Within RPBE on rescaled r2SCAN geometries, the bound Ar–vacancy pair, with the vacancy on the N site, in AlTiN2 (I41/amd, #141) (Ar with 3 Al + 3 Ti + 10 N neighbours) (remark: not checked against measurements; the small cell strains the interstitial, raising its energy) is found to have an Eb of interstitial Ar to the vacancy (no ZPE, Eb > 0 for attraction) of 5.31 eV and an energy released when the vacancy captures an interstitial Ar atom (positive if exothermic, with r²SCAN zero-point correction) of 5.31 eV. Ar trapped at a vacancy of Rh in RhSi (Pnma) (Ar next to 3 Rh and 5 Si, host Si displaced off the lattice sites) was studied in DFT (r2SCAN) (remark: not checked against measurements; the small cell strains the interstitial, raising its energy), where its Eb of interstitial Ar to the vacancy (no ZPE, Eb > 0 for attraction) equals 3.68 eV and its vacancy trapping energy of interstitial argon with zero-point correction (positive when trapping is favorable) equals 3.68 eV. Within PBEsol on rescaled r2SCAN geometries, Ar trapped at a vacancy of N in ZrN (Fm-3m) (Ar next to 6 Zr and 12 N) (remark: not checked against measurements; the small cell strains the interstitial, raising its energy) is found to have an Eb of interstitial Ar to the vacancy (no ZPE, Eb > 0 for attraction) of 4.70 eV and an energy released when the vacancy captures an interstitial Ar atom (positive if exothermic, with r²SCAN zero-point correction) of 4.72 eV.